r2SCAN+rVV10 run on Zr5RuSb3 [P63/mcm] finished: net moment = 0.00 μB per atom
HSEsol run on Cu2SiSe3 [Cmc21] finished: net moment = 0.00 μB per atom
GGA-PBE run on Pb2O(TeO3) [C2/m] finished: net moment = 0.00 μB per atom
r2SCAN+U run on MnTi2Br6 [C2/m] finished: net moment = 0.00 μB per atom
r2SCAN+rVV10 run on RbSnIBr2 [P4/mbm] finished: net moment = 0.00 μB per atom
HSEsol run on Cs2PbBr6 [Fm-3m] finished: net moment = 0.00 μB per atom
r2SCAN+rVV10 run on WZ AlAs finished: net moment = 0.00 μB per atom
r²SCAN run on CaY2C [P-3m1] finished: net moment = 0.13 μB per atom
GGA-PBE run on CaCrO3 [Pnma] finished: net moment = 0.00 μB per atom
r²SCAN run on α-quartz SiO2 finished: net moment = 0.00 μB per atom
GGA-PBEsol run on LaHf4Zn8 [P6/mmm] finished: net moment = 0.00 μB per atom
r²SCAN run on Sr4Ti2Sb2O11 [I4/m] finished: net moment = 0.00 μB per atom
r2SCAN+rVV10 run on Cu5Ta2S8 [I-42m] finished: net moment = 0.00 μB per atom
GGA-PBE run on Mg2PtZnIn2 [F222] finished: net moment = 0.00 μB per atom
r2SCANh run on NaZn4AsP2 [R-3m] finished: net moment = 0.00 μB per atom
r²SCAN run on IOF3 [Cm] finished: net moment = 0.00 μB per atom